Simulation summary

We ran HSE on Lu on Hf's site next to Ti on Hf's site in monoclinic HfO2 in P21/c (charge 0, spin 1/2, about C1 symmetry, nucleus: O with 1 Ti at 2.08 Å and 2 Hf at 2.23 to 2.27 Å, with the most spin) and found that its N$_p$↑ − N$_p$↓ in the atom's PAW sphere is 0.663 electrons.